Computed values

| Crystal | Space group | Case | Theory | Remark | Result |
|---|---|---|---|---|---|
| ZnGa2S4 | R-3m | sheet, 2 layers | LDA | - | electron effective mass m* 0.17 mₑ |
| Ge1 Mg6 Si1 Sn1(1 0 0) slab | Imm2 | 4.6 Å thick | PBEsol | doubtful: it includes the strain energy of another functional's geometry | surface energy per unit area 0.69 J m⁻² |
| Ag1 Bi1 Cl2 O1 | Cmcm | sheet, 2-layer stack | r2SCAN+D3(BJ) | doubtful: the cells may differ in a second way, such as a distortion that only some of them made, so their differences needn't come from the stated change | electron effective mass m* 0.54 mₑ |
| Nb2 O10 Ta1 V1 | Pm | - | MACE-MPA-0+D3(BJ) (machine-learned potential) | doubtful: it relaxed to a cell whose proportions differ from the given one's by over 8% | highest Gamma-point phonon wavenumber of the calculated cell 928.6 cm⁻¹ |
| Nb1 S1 Te3 W1 | - | sheet | WC | - | DOS near E_F (about ±0.4 eV) 0.641 states/eV per atom |
| Sr3CrN3 | P63/m | (0001) surface, 7.9 Å film | r2SCAN | doubtful | DOS near E_F (about ±0.2 eV) 0.274 states/eV per atom |
| Al6 As2 P1 Sb3 | Cm | - | PBEsol | doubtful: it includes the strain energy of another functional's geometry | enthalpy of mixing ΔH_mix from the R3m end members Al2AsSb and Al2PSb -0.537 meV per atom |
| Ag2S | Cmcm | (010) surface, 7.4 Å film | PBE | - | surface energy per unit area 0.12 J m⁻² |
| S1 Se7 W4 | - | substitutional antimony on the tungsten site (next to 6 Se) in a sheet, 25% Sb substitution | HSE06 | doubtful | calculated width of the largest electronic gap close to E_F 0.437 eV; total magnetic moment per cell 1 μ_B; largest atomic spin magnetic moment 0.257 μ_B |
| ScTeCl | - | Si substituting for Sc in a sheet, under +1% of biaxial strain in its plane, 14.3% Si | HSE06 | doubtful | ionisation energy 5.32 eV |
| Al2 Ba3 Si2(1 0 0) slab | Immm | 4.3 Å thick | PBE | doubtful: it includes the strain energy of another functional's geometry | surface energy per unit area 0.63 J m⁻² |
| Br3 Cl1 In4 | - | sheet | BLYP | doubtful | ionisation energy 4.88 eV |
| Ni1 Pd1(1 0 0) slab | Pmmn | 5.4 Å thick | vdW-DF-cx | - | WF 4.53 eV |
| TaNbSe8 | P422 | - | PBEsol | - | atomic volume 22.0 Å3/atom |
| RuPtAuCu | Pmm2 | - | PET-OMat-S (machine-learned potential) | - | atomic volume 14.9 Å3/atom |
| KFeTe2 | C2/c | Ni substituting for Fe, under +3% of biaxial strain in the (010) plane, 1 in 8 | PBE | - | total magnetic moment per cell 2 μ_B; largest atomic spin magnetic moment 2.952 μ_B |